Crystal	Space group	Case	observed	Theory	Remark	Result
B2 AlNi	-	(001)-plane biaxial strain: +1.5%	-	MACE-MPA-0 (machine-learned potential)	without LO-TO splitting	top optical phonon 268 cm-1
rhombohedral ordered In0.8Al0.2As	R3m, rhombohedral	-	-	MACE-MPA-0 (machine-learned potential)	-	volume 28.3 Å³/atom
W3MoSi8	C2/m	+0.75% uniaxial strain along [010]	-	GGA-PBEsol	-	volume 13.4 Å³/atom
orthorhombic IrRuW2O8	Cmm2, orthorhombic	-	-	GGA-PBEsol	doubtful	density of states within about 0.4 eV of the Fermi level 0.361 states/eV per atom
tetragonal TiSnBa2O6	P4/mmm, tetragonal	-	-	PBEsol0	-	computed smallest direct gap 4.220 eV
rhombohedral Al2Pt4CoMn	R-3m, rhombohedral	-	-	GGA-PBEsol	-	density 14.10 g/cm³; mean distance to the nearest neighbour 2.601 Å; lattice constant a 4.288 Å; lattice constant c 21.03 Å; mean distance from the Co site to its 14 nearest neighbours 2.788 Å
YScGaN3	Cm	-3% biaxial strain in the (001) plane	-	GGA-PBEsol	-	hole mass (harmonic mean over directions) 0.320 m_e; energy relative to the unstrained cell 27.10 meV/atom; mean in-plane stress, positive in tension -12.58 GPa
monoclinic Sn2AuSb2	C2/c, monoclinic	-	-	GGA-PBEsol	-	shortest distance from Sb to its first shell of neighbours 2.847 Å; longest distance from Sb to its first shell of neighbours 2.847 Å
Ag2CuSn	P3m1	at 2 GPa	-	r²SCAN	doubtful	density of states within about 0.4 eV of the Fermi level 0.336 states/eV per atom
CrAsO4	Cmcm	-	-	r²SCAN	not the ground state	volume 11.1 Å³/atom
WMo3O12	Pm	-1.5% uniaxial strain along [100]	-	rVV10	-	volume 12.8 Å³/atom
orthorhombic ordered W0.5Mo0.5	Cmmm, orthorhombic	-	-	GGA-PBEsol	-	lattice constant a 3.145 Å; lattice constant b 4.447 Å; lattice constant c 4.443 Å; density 14.95 g/cm³; mean distance to the nearest neighbour 2.722 Å; shortest distance from Mo to its first shell of neighbours 2.722 Å
rhombohedral ZrAgS2	R3m, rhombohedral	-	-	r²SCAN	-	volume 19.5 Å³/atom
tetragonal SnHfSr2O6	P4/mbm, tetragonal	-	-	SevenNet-l3i5+D3(BJ) (machine-learned potential)	-	highest zone-centre vibration of the computed cell 806.0 cm⁻¹; energy relative to the I4/m order 4.813 meV/atom
hexagonal Pt6Ge2Si	P-62m, hexagonal	uniaxially strained by +2% along [1-100]	-	GGA-PBE	-	computed band gap 0.00 eV
delta-TaN	-	-	TaN (hexagonal): Young's modulus 590 GPa	PET-OMat-S (machine-learned potential)	-	shear modulus (Hill average) 73.64 GPa; Young's modulus (Hill average) 204.1 GPa; elastic constant C11 599.8 GPa; elastic constant C12 145.8 GPa; elastic constant C44 26.30 GPa; Poisson's ratio (Hill average) 0.386